First-principles data

Task: estimate the r2SCAN meta-GGA result for Mn(Zr) in polar orthorhombic ZrO2.
Answer: QTAIM charge of the Mn atom with the defect in the 0 charge state 2.00 e, QTAIM charge of the Mn atom with the defect in the -1 charge state 1.83 e and QTAIM charge of the Mn atom with the defect in the -2 charge state 1.56 e

Q: What does r2SCAN meta-GGA give for Mn(i) in orthorhombic Si2ON2 (Cmc21) (remark: this charge state isn't settled)?
A: The QTAIM charge of the Mn atom with the defect in the -3 charge state is -0.44 e.

Q: What does r2SCAN meta-GGA give for Mn on Sn's site in rutile SnO2 (P42/mnm)?
A: The QTAIM charge of the Mn atom with the defect in the 0 charge state is 2.06 e.

Task: estimate the r2SCAN meta-GGA result for Mn(Ga) in CuAu-I GaAlAs2 (ordered phase of the alloy).
Answer: QTAIM charge of the Mn atom with the defect in the 0 charge state 0.95 e and QTAIM charge of the Mn atom with the defect in the -1 charge state 0.95 e